Calculated properties

Ru(0001) (clean) vs. a-Al$_{2}$O$_{3}$ (7.2 OH nm⁻²), initial uptake of trimethylaluminium after the inhibitor acetic acid (100 Pa; a full layer wherever it stays), precursor pressure of 10 Pa | transition-state theory on optB88-vdW//r2SCAN+rVV10 (no better than guessing on published processes) (remark: r2SCAN+rVV10 missed its lab check on sticking probabilities; first steps on ideal surfaces, not a film's selectivity; one patch of a glass that a learned potential made; the slab has a lower form; this approach missed its lab check on selectivity; uptake on Al2O3 is rough; uptake on Ru(0001) may be too low) | orders of magnitude by which uptake on Ru(0001) is faster than on Al$_{2}$O$_{3}$ at 250 °C: -8.9 | orders of magnitude by which uptake on Ru(0001) is faster than on Al$_{2}$O$_{3}$ at 350 °C: -7.4